DFT results

[r²SCAN+rVV10] β-Si3N4(0001) with 6.0 NH2 and 6.0 NH per nm², reaction Al-N-H* + BCl3 → Al-N-BCl2* + HCl (next cycle's ligand exchange; following N-H* + AlMe3 → N-AlMe2* + CH4 and then N-AlMe2* + NH3 → N-AlMe(NH2)* + CH4 and then N-AlMe(NH2)* + NH3 → N-Al(NH2)2* + CH4; the grafted Al is bonded to one N and two NH2 of the surface), 1.50 nm² cell: saddle-point distance R(B···N) of the bond formed in the reaction = 1.41 angstrom, saddle-point distance R(N···H) of the bond broken in the reaction = 1.95 angstrom, saddle-point distance R(B···Cl) of the bond broken in the reaction = 2.51 angstrom